Simulation summary

When the reaction Ru(EtCp)* + H2 → RuH(EtCp)* + H* (with that H on an atom that held the fragment) on amorphous HfO2 surface with 6.7 OH groups per nm² after bis(ethylcyclopentadienyl)ruthenium reacts with O-H* to form O-Ru(EtCp)* and release ethylcyclopentadiene (1.19 nm² surface unit cell, gas-phase pressure of 10 Pa) is calculated with transition-state theory on rev-vdW-DF2//r2SCAN+rVV10 (remark: not checked against measurements; one patch of a glass that a learned potential made; the adsorbed molecule has a nearly broken bond; the product can fall back, so it assumes a further step that takes 1 s; the reference surface relaxed to a lower form; with estimated vibrations), the log10(r_net / s⁻¹) per site at 150 °C, competing reactions neglected is -19.1, the log10(r_net / s⁻¹) per site at 250 °C, competing reactions neglected is -17.4, the log10(r_net / s⁻¹) per site at 350 °C, competing reactions neglected is -16.3 and the log10(r_net / s⁻¹) per site at 450 °C, competing reactions neglected is -15.5.